Task: estimate the r2SCAN+U result for Gd7Cu16TaO32 in P1.
Answer: total magnetic moment per atom 0.0 μB per atom

Q: What does r²SCAN give for Mn2Pd9I in P-4m2 (remark: the magnetic order is undecided)?
A: The total magnetic moment per atom is 0.0 μB per atom.

Q: What does r2SCAN+rVV10 give for hexagonal SeTe$_3$W$_2$ in P6$_3$/mmc?
A: The total magnetic moment per atom is 0.0 μB per atom.

Task: estimate the r2SCAN+D4 result for orthorhombic GaGe$_2$Si$_{15}$Te$_2$ in Cmc2$_1$.
Answer: total magnetic moment per atom 0.0 μB per atom

Q: What does r²SCAN give for orthorhombic manganic oxide (Mn$_2$O$_3$) in Pbcn?
A: The total magnetic moment per atom is 0.0 μB per atom.

Q: What does r2SCAN-L give for V5N6 in P63/mcm?
A: The total magnetic moment per atom is 0.1 μB per atom.

Task: estimate the r²SCAN result for Ru3IrGa3Si2 in I4mm (remark: the magnetic order is undecided).
Answer: total magnetic moment per atom 0.0 μB per atom

Task: estimate the r²SCAN result for Li2Ca9PbNi4Si8O32 in P1 (remark: the magnetic order is undecided).
Answer: total magnetic moment per atom 0.1 μB per atom

Q: What does r2SCAN+rVV10 give for Ca2Bi10O17 in P1?
A: The total magnetic moment per atom is 0.0 μB per atom.

Task: estimate the r²SCAN result for Na2ZnSiSe4 in I-42m.
Answer: total magnetic moment per atom 0.0 μB per atom

Q: What does r²SCAN give for CaFe4Si2 in P42/mnm?
A: The total magnetic moment per atom is 1.4 μB per atom.

Task: estimate the r2SCAN+rVV10 result for alpha-cristobalite silicon(IV) oxide in P4$_1$2$_1$2.
Answer: total magnetic moment per atom 0.0 μB per atom